First-principles data

r2SCAN predicts that Ga4AlBN6 (R3) (+1% uniaxial strain along [0001]) has a strain energy of 1.216 meV per atom and an applied uniaxial stress (σ > 0 for tension) of 3.839 GPa.